formula & system & method & remark & harmonic vibrational wavenumber ν̃ [1/cm] \\
\hline
α-cristobalite SiO2(101) with 4.9 single silanols per nm² & band of the wag of NH2 bonded to Mo (mixed with the Mo-N stretch of NH2 bonded to Mo; one mode per cell) at the reacting site after the step O-MoCl4* + NH3 → O-MoCl3(NH2)* + HCl (earlier: MoCl5 binds at O-H and loses Cl as HCl), 1.6 nm² cell & rev-vdW-DF2 & such values missed their lab check in r2SCAN+rVV10; the product may have lower forms; less sure, as it couples to atoms that were held & 705 \\